Simulation summary

| crystal | space group | case | method | surface energy [J/m2] |
|---|---|---|---|---|
| AgAsO2 | C2 | (100) surface plane | r²SCAN | 0.36 |